Computed values

formula, space group, theory, remark, formation energy from the elements [eV atom⁻¹]
YZn2Ga2, I4/mmm, AM05, doubtful: it includes the strain energy of another functional's geometry, -0.44
wurtzite-derived zinc silicon nitride, -, DFT-r2SCAN, -, -1.01